Simulation summary

| Crystal | Symmetry | System | Method | Remark | Result |
|---|---|---|---|---|---|
| hexagonal lanthanum oxide | P$\bar{3}$m1 | nickel-on-lanthanum substitution, charge -2, spin 1/2, about C1 symmetry, nucleus: Ni with 3 O at 1.94 to 2.10 Å and 2 La at 3.00 to 3.02 Å, part of the defect and with the most spin | r2SCAN on HSE06 geometries | not checked against measurements | nuclear quadrupole coupling constant e²qQ/h of ⁶¹Ni 47.0 MHz |
| HfSiO4 | I41/amd | Ni on Hf's site, charge -2, spin 1, about C2v symmetry, nucleus: Ni with 6 O at 2.07 to 2.20 Å, part of the defect and with the most spin | HSE06 hybrid DFT | not checked against measurements | nuclear quadrupole coupling constant e²qQ/h of ⁶¹Ni -13.9 MHz; quadrupolar asymmetry parameter η$_Q$ 0.38 |